DFT results

Within r²SCAN on HSE06 geometries, the Al_Si–C_Si center in 4H-silicon carbide (4H polytype, charge 0, spin 1/2, on the quasi-cubic site of Si and the quasi-cubic site of Si, about C1 symmetry, nucleus: C with 3 Si at 1.85 to 1.87 Å and 1 Al at 1.96 Å, 3.26 Å from the atom with the most spin) (remark: in a test radical the isotropic part was over 25% off the all-electron value) is found to have an isotropic ¹³C hyperfine coupling a of 13.4 MHz and an axial ¹³C hyperfine coupling b (A∥ = a + 2b) of 9.13 MHz.

The Be_C–Sn_C center in cubic diamond (carbon) (charge -1, spin 1/2, about C3v symmetry, nucleus: C with 4 C at 1.52 to 1.54 Å, 3.51 Å from the atom with the most spin, mean of 3 alike) was studied in DD-PBE0 on HSE06 geometries, where its isotropic ¹³C hyperfine coupling a equals 35.3 MHz, its axial ¹³C hyperfine coupling b (A∥ = a + 2b) equals 2.56 MHz and its net spin on the atom (in its Voronoi cell) equals 0.024 electrons.

The C_O–Zr_Hf center in monoclinic hafnium dioxide (P21/c, No. 14) (charge +3, spin 1/2, on the O site with 3 Hf at a mean 2.08 Å, about C1 symmetry, nucleus: C with 2 O at 1.38 to 1.40 Å, 2 Hf at 2.31 to 2.45 Å and 1 Zr at 2.63 Å, part of the defect and with the most spin) was studied in HSE06 hybrid DFT, where its isotropic ¹³C hyperfine coupling a equals 95.4 MHz, its axial ¹³C hyperfine coupling b (A∥ = a + 2b) equals 59.7 MHz, its net spin on the atom (in its Voronoi cell) equals 0.546 electrons, its net s spin on the atom (in its PAW sphere) equals 0.023 electrons and its net p spin on the atom (in its PAW sphere) equals 0.298 electrons.